formula	system	functional	remark	result
I_Si defect 1.9 Å beneath the Co/Si-terminated (110) surface of CoSi2	-	rev-vdW-DF2	this method missed its lab check on pure metals	E_sub (I from HI(g) − ½H2(g), Si to Si(s)) 3.12 eV; segregation energy E_seg with respect to the same type of site at a depth of 3.8 Å (negative if this site is favoured) -0.26 eV
single W-for-Al substitution in the surface plane of CoAl(110) with mixed Al/Co termination	-	BEEF-vdW on rescaled rev-vdW-DF2 geometries	the same calculation in rev-vdW-DF2 missed its lab check on pure metals	energy to replace one aluminum atom with tungsten using the elemental solids as reservoirs 1.67 eV; segregation energy E_seg with respect to the same type of site at a depth of 4.1 Å (negative if this site is favoured) 0.03 eV
Ti_Si defect 4.4 Å beneath the Co/Si-terminated (100) surface of CoSi	-	rev-vdW-DF2	this method missed its lab check on pure metals; the clean slab may be magnetic	energy to replace one silicon atom with titanium using the elemental solids as reservoirs 0.11 eV
one O atom filling a monovacancy 0.7 Å beneath the Ru(10-10) surface	O relaxes off the site	rev-vdW-DF2	this method missed its lab check on pure metals; metastable, as the impurity lies lower away from the site	energy to replace one ruthenium atom with oxygen, using gaseous H2O minus H2 as the source and solid ruthenium as the sink 1.21 eV; segregation energy E_seg with respect to the same type of site at a depth of 4.6 Å (negative if this site is favoured) -2.50 eV
tungsten incorporated at one Si lattice site 3.1 Å beneath the PtSi(011) surface (Si-terminated)	axes b < a < c, W relaxes off the site	r2SCAN+rVV10 on rescaled rev-vdW-DF2 geometries	the same calculation in rev-vdW-DF2 missed its lab check on pure metals; a host atom moved far off its site	energy to replace one silicon atom with tungsten using the elemental solids as reservoirs 3.18 eV; segregation energy E_seg with respect to the same type of site at a depth of 5.1 Å (negative if this site is favoured) -0.64 eV
Si_Ta defect 1.3 Å beneath the Al-terminated (110) surface of Al3Ta	Si relaxes off the site	RPBE on rescaled rev-vdW-DF2 geometries	the same calculation in rev-vdW-DF2 missed its lab check on pure metals	energy to replace one tantalum atom with silicon using the elemental solids as reservoirs 2.08 eV; segregation energy E_seg with respect to the same type of site at a depth of 4.0 Å (negative if this site is favoured) -0.17 eV
one N atom filling a monovacancy 4.3 Å beneath the Rh(111) surface	N relaxes off the site	BEEF-vdW on rescaled rev-vdW-DF2 geometries	the same calculation in rev-vdW-DF2 missed its lab check on pure metals	reaction energy of N-for-Rh substitution by NH3 gas, with 3/2 H2(g) and solid Rh as by-products 3.74 eV
Zn_Nb defect 1.2 Å beneath the Si-terminated (10-12) surface of NbSi2	-	rev-vdW-DF2	this method missed its lab check on pure metals	energy to replace one niobium atom with zinc using the elemental solids as reservoirs 1.75 eV; segregation energy E_seg with respect to the same type of site at a depth of 4.1 Å (negative if this site is favoured) -1.87 eV
one N atom filling a monovacancy 3.1 Å beneath the W(100) surface	N relaxes off the site	rev-vdW-DF2	this method missed its lab check on pure metals	reaction energy of N-for-W substitution by NH3 gas, with 3/2 H2(g) and solid W as by-products 2.72 eV; segregation energy E_seg with respect to the same type of site at a depth of 4.6 Å (negative if this site is favoured) -0.05 eV
Ru/Si-terminated CsCl-type RuSi(110) with one Ru atom replaced by Pt at a depth of 2.2 Å	-	r2SCAN+rVV10 on rescaled rev-vdW-DF2 geometries	the same calculation in rev-vdW-DF2 missed its lab check on pure metals	energy to replace one ruthenium atom with platinum using the elemental solids as reservoirs 0.52 eV; segregation energy E_seg with respect to the same type of site at a depth of 4.2 Å (negative if this site is favoured) -0.39 eV
one substitutional aluminum atom on the titanium sublattice 2.8 Å beneath the Si/Ti-terminated (131) facet of TiSi2 in the C54 structure	axes a < b < c	r2SCAN+rVV10 on rescaled rev-vdW-DF2 geometries	the same calculation in rev-vdW-DF2 missed its lab check on pure metals	energy to replace one titanium atom with aluminum using the elemental solids as reservoirs 3.07 eV; segregation energy E_seg with respect to the same type of site at a depth of 4.6 Å (negative if this site is favoured) 0.23 eV
Pt in place of one Al atom in the top plane of the Al-terminated γ-TiAl(110) surface	indices of the four-atom cell	rev-vdW-DF2	this method missed its lab check on pure metals	energy to replace one aluminum atom with platinum using the elemental solids as reservoirs -1.06 eV; segregation energy E_seg with respect to the same type of site at a depth of 5.5 Å (negative if this site is favoured) 0.14 eV